1. β-Ga2O3 (C2/m) with substitutional Mo_Ga at a concentration of 1.6×10²¹ cm⁻³ (4.17% of Ga sites), neutral dopant in a periodic supercell, site coordinated by 6 O, undoped r2SCAN lattice parameters, without SOC: r²SCAN (remark: not checked against measurements) magnetic moment per dopant 3 μB, magnetic moment on Mo 2.51 μB, magnetic moment on Mo's neighbors 0.12 μB
2. B-substituted 4H-SiC (P63mc, 6.25% of C atoms replaced, dopant density 3.0×10²¹ cm⁻³), neutral impurity under periodic boundary conditions, cubic-like (k) site surrounded by 4 Si, site-symmetry group 3m, cell held at the undoped r2SCAN lattice, without spin-orbit coupling: LAK on r2SCAN geometries (remark: not checked against measurements; another form is close in energy, and other methods may prefer it; its carriers are neither clearly free nor bound) magnetic moment per dopant 0.51 μB, magnetic moment on B 0.12 μB, magnetic moment on B's neighbors 0.08 μB
3. tetragonal SnO2 (P42/mnm) with 6.25% of the Sn atoms replaced by Nb (1.7×10²¹ cm⁻³), periodically repeated neutral dopants, lattice constants fixed at the undoped r2SCAN values, no SOC: HSE06 on r2SCAN geometries (remark: not checked against measurements) magnetic moment per dopant 1 μB, magnetic moment on Nb 0.76 μB, magnetic moment on Nb's neighbors -0.06 μB
4. Al-substituted 4H-SiC (P63mc, 6.25% of C atoms replaced, dopant density 3.0×10²¹ cm⁻³), periodic supercell, dopant charge state q = 0, h site next to 4 Si, undoped r2SCAN cell parameters, site point group 3m, SOC not included: HSE06 on r2SCAN geometries (remark: not checked against measurements; another form is close in energy, and other methods may prefer it) magnetic moment per dopant 0.78 μB, magnetic moment on Al 0.14 μB, magnetic moment on Al's neighbors 0.19 μB
5. In-substituted 3C-SiC (F-43m) at a doping level of 1.5×10²¹ atoms/cm³ (3.12% of C lattice positions), periodically repeated neutral dopants, lattice constants fixed at the undoped r2SCAN values, no SOC: HSE06 on r2SCAN geometries (remark: not checked against measurements) magnetic moment per dopant 1 μB, magnetic moment on In 0.24 μB, magnetic moment on In's neighbors 0.20 μB
6. c-Si (Fd-3m) at a substitutional Te doping level of 2.3×10²⁰ cm⁻³ (atomic fraction 0.463%), ordered array of charge-neutral dopants, undoped r2SCAN cell parameters, dopant point group -43m: r²SCAN (remark: not checked against measurements; the moment in the relaxation may come from a coarse k-mesh) magnetic moment per dopant 0.10 μB
7. N-doped 3C-SiC (F-43m, 7.6×10²⁰ cm⁻³, 1.56% of Si sites substituted), non-SOC calculation, ordered array of charge-neutral dopants, undoped r2SCAN cell parameters, dopant point group 3m: LAK on r2SCAN geometries (remark: not checked against measurements) magnetic moment per dopant 1 μB, magnetic moment on N 0.21 μB, magnetic moment on N's neighbors 0.29 μB
8. N-doped 3C-SiC (F-43m, 4.5×10²⁰ cm⁻³, 0.926% of Si sites substituted), non-SOC calculation, ordered array of charge-neutral dopants, undoped r2SCAN cell parameters, dopant point group 3m: LAK on r2SCAN geometries (remark: not checked against measurements) magnetic moment per dopant 1 μB, magnetic moment on N 0.20 μB, magnetic moment on N's neighbors 0.30 μB
9. Ti-doped InGaZnO4 (R3m, 25% of Zn sites substituted, 3.1×10²¹ cm⁻³), crystal with separate Ga and Zn layers, neutral dopants in a periodic supercell, undoped r2SCAN lattice parameters, without SOC: TASK on r2SCAN geometries (remark: not checked against measurements; dopant states pin the Fermi level, so the carrier count is an estimate) magnetic moment per dopant 1.23 μB, magnetic moment on Ti 1.13 μB, magnetic moment on Ti's neighbors -0.14 μB
10. heavily N-doped Si3Ge (P-4m2) with 6.25% substitution on the Ge sublattice (7.5×10²⁰ cm⁻³), ordered alloy, periodic array of neutral dopants, at the undoped r2SCAN lattice, site symmetry m, no spin-orbit coupling: TASK on r2SCAN geometries (remark: not checked against measurements; another form is close in energy, and other methods may prefer it) magnetic moment per dopant 1 μB, magnetic moment on N 0.05 μB, magnetic moment on N's neighbors 0.28 μB
11. Ge-doped InP (F-43m, 6.1×10²⁰ cm⁻³, 3.12% of In sites substituted), neutral dopants in a periodic supercell, lattice constants fixed at the undoped r2SCAN+rVV10 values, without SOC: LAK on r2SCAN geometries (remark: not checked against measurements; its carriers are neither clearly free nor bound) magnetic moment per dopant 0.75 μB, magnetic moment on Ge 0.15 μB, magnetic moment on Ge's neighbors 0.22 μB
12. W-doped InGaZnO4 (R3m, 11.1% of In sites substituted, 1.4×10²¹ cm⁻³), ordered uncharged dopants of point symmetry m, crystal with separate gallium and zinc layers, r2SCAN-optimized lattice of the undoped material, spin-orbit effects ignored: r²SCAN (remark: not checked against measurements; its carriers are neither clearly free nor bound) magnetic moment per dopant 2.5 μB, magnetic moment on W 1.94 μB, magnetic moment on W's neighbors 0.02 μB
13. C-doped InP (F-43m, 6.1×10²⁰ cm⁻³, 3.12% of In sites substituted), periodic array of neutral dopants, at the undoped r2SCAN+rVV10 lattice, site symmetry 3m, no spin-orbit coupling: r²SCAN (remark: not checked against measurements; another form is close in energy, and other methods may prefer it) magnetic moment per dopant 1 μB, magnetic moment on C 0.33 μB, magnetic moment on C's neighbors 0.02 μB
14. tetragonal SnO2 (P42/mnm) with 4.17% of the Sn atoms replaced by Nb (1.1×10²¹ cm⁻³), periodically repeated neutral dopants, lattice constants fixed at the undoped r2SCAN values, no SOC: TASK on r2SCAN geometries (remark: not checked against measurements; dopant states pin the Fermi level, so the carrier count is an estimate) magnetic moment per dopant 0.91 μB, magnetic moment on Nb 0.73 μB, magnetic moment on Nb's neighbors -0.13 μB
15. W-doped InGaZnO4 (R3m, 25% of In sites substituted, 3.1×10²¹ cm⁻³), crystal with separate Ga and Zn layers, neutral dopants in a periodic supercell, undoped r2SCAN lattice parameters, without SOC: TASK on r2SCAN geometries (remark: not checked against measurements; dopant states pin the Fermi level, so the carrier count is an estimate) magnetic moment per dopant 2.98 μB, magnetic moment on W 2.38 μB, magnetic moment on W's neighbors -0.07 μB
16. 2H-MoSe2 (P63/mmc) with 12.5% of the Mo atoms replaced by Ta (2.0×10²¹ cm⁻³), bulk layered compound, periodic impurities in the neutral charge state, lattice vectors from r2SCAN+rVV10 before doping, SOC off: HSE06 on r2SCAN+rVV10 geometries (remark: not checked against measurements) magnetic moment per dopant 0.33 μB, magnetic moment on Ta 0.05 μB, magnetic moment on Ta's neighbors 0.01 μB
17. heavily molybdenum-doped In2O3 (Ia-3) with 6.25% indium-site substitution (1.9×10²¹ cm⁻³), ordered neutral dopants, site CN = 6 (O neighbors), undoped-host lattice (r2SCAN), site sym. -3, w/o SOC: HSE06 on r2SCAN geometries (remark: not checked against measurements; another form is close in energy, and other methods may prefer it) magnetic moment per dopant 3 μB, magnetic moment on Mo 2.52 μB, magnetic moment on Mo's neighbors 0.01 μB
18. W-doped InGaZnO4 (R3m, 25% of Zn sites substituted, 3.1×10²¹ cm⁻³), ordered uncharged dopants of point symmetry m, crystal with separate gallium and zinc layers, r2SCAN-optimized lattice of the undoped material, spin-orbit effects ignored: r²SCAN (remark: not checked against measurements; another form is close in energy, and other methods may prefer it; its carriers are neither clearly free nor bound) magnetic moment per dopant 2.92 μB, magnetic moment on W 1.99 μB, magnetic moment on W's neighbors 0.18 μB
19. InGaZnO4 (R3m) with Nb on 6.25% of the Ga sites (7.7×10²⁰ cm⁻³), crystal with Ga and Zn in separate layers, periodic array of neutral dopants, at the undoped r2SCAN lattice, site symmetry m, no spin-orbit coupling: TASK on r2SCAN geometries (remark: not checked against measurements; another form is close in energy, and other methods may prefer it) magnetic moment per dopant 1.02 μB, magnetic moment on Nb 0.82 μB, magnetic moment on Nb's neighbors -0.01 μB
20. β-Ga2O3:Mo (C2/m, [Mo] = 9.5×10²⁰ cm⁻³, on 2.5% of Ga sites), neutral dopant in a periodic supercell, site coordinated by 6 O, undoped r2SCAN lattice parameters, without SOC: TASK on r2SCAN geometries (remark: not checked against measurements) magnetic moment per dopant 3 μB, magnetic moment on Mo 2.64 μB, magnetic moment on Mo's neighbors -0.02 μB
21. Ge-doped GaN (P63mc, 6.25% of N sites substituted, 2.7×10²¹ cm⁻³), periodically repeated neutral dopants, lattice constants fixed at the undoped r2SCAN values, no SOC: TASK on r2SCAN geometries (remark: not checked against measurements) magnetic moment per dopant 0.55 μB, magnetic moment on Ge 0.17 μB, magnetic moment on Ge's neighbors 0.09 μB
22. SnO2:Mo (P42/mnm, 2.08% of Sn sites, [Mo] = 5.7×10²⁰ cm⁻³), periodically repeated neutral dopants, lattice constants fixed at the undoped r2SCAN values, no SOC: LAK on r2SCAN geometries (remark: not checked against measurements) magnetic moment per dopant 1.97 μB, magnetic moment on Mo 1.68 μB, magnetic moment on Mo's neighbors 0.02 μB
23. SnO2 (P42/mnm) with Mo on 6.25% of the Sn sites (1.7×10²¹ cm⁻³), periodic array of neutral dopants, at the undoped r2SCAN lattice, no spin-orbit coupling: LAK on r2SCAN geometries (remark: not checked against measurements) magnetic moment per dopant 2 μB, magnetic moment on Mo 1.71 μB, magnetic moment on Mo's neighbors 0.03 μB
24. In-doped 3C-SiC (F-43m, 4.5×10²⁰ cm⁻³, 0.926% of C sites substituted), periodically repeated neutral dopants, lattice constants fixed at the undoped r2SCAN values, no SOC: LAK on r2SCAN geometries (remark: not checked against measurements) magnetic moment per dopant 1 μB, magnetic moment on In 0.29 μB, magnetic moment on In's neighbors 0.18 μB
25. N-substituted 4H-SiC (P63mc, 2.78% of Si atoms replaced, dopant density 1.3×10²¹ cm⁻³), neutral dopant in a periodic supercell, quasi-cubic site with 4 C neighbors, undoped r2SCAN lattice parameters, Cs site symmetry, without SOC: LAK on r2SCAN geometries (remark: not checked against measurements; another form is close in energy, and other methods may prefer it) magnetic moment per dopant 1 μB, magnetic moment on N 0.24 μB, magnetic moment on N's neighbors 0.27 μB
26. Mo-doped ZnO (P63mc, 2.78% of Zn sites substituted, 1.2×10²¹ cm⁻³), non-SOC calculation, ordered array of charge-neutral dopants, undoped r2SCAN cell parameters, dopant point group 3m: TASK on r2SCAN geometries (remark: not checked against measurements; dopant states pin the Fermi level, so the carrier count is an estimate) magnetic moment per dopant 2.4 μB, magnetic moment on Mo 1.98 μB, magnetic moment on Mo's neighbors 0.03 μB
27. 3C-SiC (F-43m) with Ga on 3.7% of the Si sites (1.8×10²¹ cm⁻³), periodic array of neutral dopants, at the undoped r2SCAN lattice, no spin-orbit coupling: HSE06 on r2SCAN geometries (remark: not checked against measurements) magnetic moment per dopant 0.27 μB, magnetic moment on Ga 0.02 μB, magnetic moment on Ga's neighbors 0.09 μB
28. W-doped InGaZnO4 (R3m, 11.1% of Ga sites substituted, 1.4×10²¹ cm⁻³), ordered uncharged dopants of point symmetry m, crystal with separate gallium and zinc layers, r2SCAN-optimized lattice of the undoped material, spin-orbit effects ignored: LAK on r2SCAN geometries (remark: not checked against measurements; another form is close in energy, and other methods may prefer it) magnetic moment per dopant 2.01 μB, magnetic moment on W 1.55 μB, magnetic moment on W's neighbors 0.16 μB
29. InP (F-43m) with C on 6.25% of the In sites (1.2×10²¹ cm⁻³), periodic array of neutral dopants, at the undoped r2SCAN+rVV10 lattice, site symmetry 3m, no spin-orbit coupling: LAK on r2SCAN geometries (remark: not checked against measurements; another form is close in energy, and other methods may prefer it) magnetic moment per dopant 1 μB, magnetic moment on C 0.34 μB, magnetic moment on C's neighbors 0.01 μB
30. 2H-MoS2 (P63/mmc) with 6.25% of the S atoms replaced by Br (2.3×10²¹ cm⁻³), bulk layered compound, periodic impurities in the neutral charge state, lattice vectors from r2SCAN+rVV10 before doping, SOC off: LAK on r2SCAN+rVV10 geometries (remark: not checked against measurements; its carriers are neither clearly free nor bound) magnetic moment per dopant 0.90 μB, magnetic moment on Br 0.05 μB, magnetic moment on Br's neighbors 0.96 μB